{"compound": "Mg2HfN2", "space_group": "P-3m1", "system": "compare: mixture", "method": "BEEF-vdW against the same mixture relaxed again", "reaction energy for formation from competing phases with the BEEF-vdW functional [meV atom⁻¹]": 99}